According to optB88-vdW//rev-vdW-DF2, the H-transfer step from adsorbed Ru(CH$_2$CHCHCH$_2$) to the Ru(0001) surface, Ru(CH$_2$CHCHCH$_2$)* → Ru(CH$_2$CHCHCH)* + H* (remark: the same calculation in rev-vdW-DF2 missed its lab check) has an activation barrier from the adsorbed reactant of 0.40 eV.

At the r²SCAN+rVV10//rev-vdW-DF2 level, the reaction (EtCp)* → cyclo[C(CHCH3)CHCHCHCH]* + H* on Ni/Si-terminated NiSi(111) (remark: the same calculation in rev-vdW-DF2 missed its lab check; the barrier may be too low, as DFT didn't follow the whole path) shows an activation barrier from the adsorbed reactant of 1.44 eV.

According to r²SCAN+rVV10//rev-vdW-DF2, the splitting of surface-bound SiIOC(CH$_3$)(CHC(CH$_3$)(O)) into surface-bound acac and SiI fragments on the CoSi$_2$(111) slab terminated by silicon (acac: acetylacetonate) (remark: the same calculation in rev-vdW-DF2 missed its lab check) has an activation barrier from the adsorbed reactant of 1.52 eV.

At the rev-vdW-DF2 level, the reaction Mo(CH2CHCH2)(Cp)* → Mo(Cp)* + CH2CHCH2* on Mo(111) (remark: this method missed its lab check; the barrier may be too low, as DFT didn't follow the whole path) shows an activation barrier from the adsorbed reactant of 0.30 eV.